Simulation summary

initially clean Al(110) with 13.3 Cl atoms added per nm², recoil ejection of AlCl from the surface, kick along the outward normal to the group fragment of 1 Al and 1 Cl as a whole with ligands that it shared with its neighbours, which has 6 Al-Al and 1 Cl-Al bonds to the surface and whose Al lies 5.69 Å below the highest atom, 0.90 nm² cell at 0 K, one trajectory after a recoil of 6.039 eV, the departing fragment being the kicked atoms with any ligands that hung on them, less any that have broken away | r2SCAN molecular dynamics (remark: may be off, as the trajectory didn't conserve energy well) | sum of the atomic-sphere magnetic moments of the departing fragment at 643.1 fs 0.00 μ_B | sum of the atomic-sphere magnetic moments of the departing fragment at 767.77 fs 0.00 μ_B | sum of the atomic-sphere magnetic moments of the departing fragment at 892.43 fs 0.00 μ_B | sum of the atomic-sphere magnetic moments of the departing fragment at 1013.2 fs 0.00 μ_B | sum of the atomic-sphere magnetic moments of the departing fragment at 1017.1 fs 0.00 μ_B | sum of the atomic-sphere magnetic moments of the departing fragment at 1032.68 fs 0.00 μ_B
reconstructed a-InGaZnO4 surface with OH, where Br has displaced OH at 6.9 per square nanometre, recoil ejection of InBr from the surface, E_recoil = 8.896 eV applied to InBr as a whole along the outward surface normal, 3 In-O and 2 In-Br surface bonds, In 1.83 Å below the topmost atom, 1.16 nm² cell, 0 K, single trajectory, desorbing fragment = kicked atoms and any ligands dragged along, minus those lost | r2SCAN molecular dynamics (remark: a learned potential made the glass) | sum of the atomic-sphere magnetic moments of the departing fragment at 20.04 fs 0.00 μ_B | sum of the atomic-sphere magnetic moments of the departing fragment at 38.04 fs 0.00 μ_B | sum of the atomic-sphere magnetic moments of the departing fragment at 59.04 fs 0.00 μ_B | sum of the atomic-sphere magnetic moments of the departing fragment at 83.04 fs 0.00 μ_B | sum of the atomic-sphere magnetic moments of the departing fragment at 116.04 fs 0.00 μ_B | sum of the atomic-sphere magnetic moments of the departing fragment at 152.04 fs 0.14 μ_B
amorphous HfO2 surface with 6.7 OH per square nanometre, recoil ejection of Hf(OH) from the surface, 14.71 eV recoil of Hf(OH) as a whole along the outward surface normal, 6 Hf-O bonds to the surface, Hf 2.22 Å below the highest atom, 1.19 nm² cell, 0 K, single trajectory, departing fragment = kicked atoms plus any ligands still attached, minus any atoms that broke away | r2SCAN molecular dynamics (remark: may be off, as the trajectory didn't conserve energy well; a learned potential made the glass) | sum of the atomic-sphere magnetic moments of the departing fragment at 14.8 fs 0.00 μ_B | sum of the atomic-sphere magnetic moments of the departing fragment at 28.3 fs 0.00 μ_B | sum of the atomic-sphere magnetic moments of the departing fragment at 46.3 fs 0.00 μ_B | sum of the atomic-sphere magnetic moments of the departing fragment at 64.3 fs 0.00 μ_B | sum of the atomic-sphere magnetic moments of the departing fragment at 85.3 fs 0.00 μ_B | sum of the atomic-sphere magnetic moments of the departing fragment at 112.3 fs 0.00 μ_B